Simulation summary

Crystal  Space group  Functional  Formation energy per atom [eV/atom]
CdZnBe2Te4  No. 7  SevenNet-0 (machine-learned potential)  -0.42
Sr2Cd4AlInSi2  C2  PET-MAD-S 1.6 (machine-learned potential)  -0.29
InGaSb2  R3m  r2SCAN  -0.22
ZrRhPdAu  Pmmm  PBEsol  -0.75